Calculated properties

| compound | case | theory | shortest non-bonded Zn...C distance between molecules [Å] |
|---|---|---|---|
| solid Zn2(C10H12NO)2(Et)2 (C10H12NO has SMILES CC(C)N=c1cccccc1[O-]) | molecular crystal, space group P-1, 1 formula unit per primitive cell | rev-vdW-DF2 | 3.76 |
| solid Zn3(C6H12NO)3(Me)3 (C6H12NO has SMILES CC([O-])=NC(C)(C)C) | molecular crystal, space group P-1, 2 formula units per primitive cell | rev-vdW-DF2 | 3.85 |